Computed values

The ligand transfer F* + GaCl3 → Cl* + GaFCl2, which hands Cl to a top Zr atom (originally bonded to 6 F) on β-ZrF4(100) (1.54 nm² cell) was studied in transition-state theory on HSE06-D3(BJ)//r2SCAN+rVV10 (remark: r2SCAN+rVV10 missed its lab check on barriers; a higher saddle may lie on the way; the products lie above the transition state), where its common logarithm of the elementary-step rate constant in s⁻¹ at 150 °C, referenced to the adsorbed state equals 5.8, its common logarithm of the elementary-step rate constant in s⁻¹ at 250 °C, referenced to the adsorbed state equals 7.0 and its common logarithm of the elementary-step rate constant in s⁻¹ at 350 °C, referenced to the adsorbed state equals 7.8.
Within ωB97X-D3(BJ), the gas-phase protolysis TaH2Cp2Cl + HCl → TaHCp2Cl2 + H2 is found to have a reaction entropy ΔS$_r$ (298 K, 1 bar) of -21.9 J/(mol K) and a zero-point energy correction to the reaction enthalpy of -5.7 kJ mol⁻¹.
An O atom (bonded to 3 Ga; 2.83 Å from the defect) at interstitial H (charge -1; as H on metal; nearest metals Ga at 1.5 Å, In at 2.3 Å, Ga at 2.3 Å, Ga at 3.5 Å and Ga at 3.5 Å) in In-Ga-O in the amorphous phase (In:Ga at. ratio 1:5) was studied in r²SCAN (remark: not checked against measurements; a learned potential made the glass; usually not the lowest form at this charge; includes a lasting rearrangement of the glass; without the cell's charged background, about 0.2 eV higher per unit of positive charge; with the core hole its sign may differ), where its initial-state O 1s core-level binding energy shift relative to the O average in the defect-free film equals 0.01 eV and its O 1s binding energy shift in the initial-state approximation, relative to the same atom without the defect equals -0.08 eV.
S vacancy filled by OH$_2$ in a freestanding 2H-MoS$_2$ monolayer was studied in r2SCAN+rVV10 (remark: the same atoms are lower as another defect; such values missed their lab check), where its transition level ε(+2/+1) measured from the VBM equals 0.16 eV, its transition level ε(+2/+1) measured down from the CBM equals 1.61 eV, its charge-state transition energy E(+2/+1) on the absolute vacuum scale equals -6.00 eV, its transition level ε(+1/0) measured from the VBM equals 0.47 eV, its transition level ε(+1/0) measured down from the CBM equals 1.30 eV and its charge-state transition energy E(+1/0) on the absolute vacuum scale equals -5.69 eV.